DFT results

F_O in a-Al2O3 between tungsten electrodes with (110) surfaces (site coordinated to 1 Al and 3 W, 1.9 Å from the electrode's surface plane at interface 1, 8.8×10¹³ cm⁻²) was studied in r2SCAN (remark: one site in one model), where its length of the F atom's shortest bond, to Al equals 1.88 Å.

interstitial F in a stack of monoclinic HfO2(001) between Ti3AlC(001) electrodes (4.1 Å inside the electrode from interface 1, 7.5×10¹³ per cm²) was studied in r2SCAN (remark: one site in one model), where its length of the F atom's shortest bond, to Al equals 1.9 Å and its Bader charge of the F atom equals -0.99 e.